Simulation summary

We ran transition-state theory on rev-vdW-DF2//r2SCAN+rVV10 on the ligand transfer F* + SiHCl(CH3)2 → H* + SiFCl(CH3)2, which hands H to a top Al atom (originally bonded to 5 F) on 5-fold site of α-AlF3(01-12) (1.92 nm^2 surface supercell) (remark: r2SCAN+rVV10 missed its lab check on barriers; a lower path may exist) and found that its log10(rate/s⁻¹) per free site, from the gas at 1 Torr and 150 °C is -13.8, its log10(rate/s⁻¹) per free site, from the gas at 1 Torr and 250 °C is -11.2, its log10(rate/s⁻¹) per free site, from the gas at 1 Torr and 350 °C is -9.5, its log10 k (k in s⁻¹) at 150 °C, starting from the adsorbed state is -11.5, its log10 k (k in s⁻¹) at 250 °C, starting from the adsorbed state is -7.0 and its log10 k (k in s⁻¹) at 350 °C, starting from the adsorbed state is -3.9. We ran r2SCAN+rVV10 on the etch step F2(g) → F (on 1 Hf) + F (on 2 Hf), with the surface's O-Hf and O-O formed, and Hf-O parted (F2 breaking its F-F bond) on clean m-HfO2(-111) (1.31 nm^2 surface supercell) (remark: not checked against measurements; other bonds change too) and found that its product energy with respect to the separated reactants is -3.54 eV.